First-principles data

GGA-PBE predicts that FeNi2C (space group Cc) (remark: doubtful: it includes the strain energy of another functional's geometry) has a mixing energy relative to Ni₃C and Fe₃C in the R-3c structure of 19.61 meV/atom.